With PBE+D3, we obtain for the rhombohedral ordered Ga0.25Al0.75As (11-20) surface (space group R3m) (4.0 Å film) a valence band maximum below the vacuum level of 5.38 eV. With r2SCAN+D4, we obtain for a freestanding sheet of monoclinic ordered Bi2S0.5Se2.5 (space group C2/m) (2 layers) a valence band maximum below the vacuum level of 5.79 eV. Experimentally, AgCl (Fm-3m) has an ionisation energy of 6 eV (photoemission threshold). With DFT-PBEsol, we obtain for the rock-salt silver(I) chloride (001) surface (space group Fm-3m) (13.6 Å film) a valence band maximum below the vacuum level of 5.31 eV. With PBE+D3(BJ), we obtain for a (010) slab of orthorhombic MgGeAs2 (magnesium germanium arsenide) (space group Pna21) (4.2 Å film) a valence band maximum below the vacuum level of 5.35 eV. With DFT-r2SCAN, we obtain for the rhombohedral ordered PbS0.5Te0.5 (11-20) surface (space group R-3m) (8.9 Å film) a valence band maximum below the vacuum level of 4.83 eV. Calculations on a sheet of Al4TeSeS2 with PBEsol+D3(BJ) (remark: doubtful) yield a valence band maximum below the vacuum level of 5.47 eV. Calculations on a freestanding sheet of ordered GeSe0.5S0.5 with DFT-PBE yield a valence band maximum below the vacuum level of 4.67 eV. With PW91, we obtain for a sheet of Hf2Pt2Se7S (remark: doubtful) a valence band maximum below the vacuum level of 5.49 eV.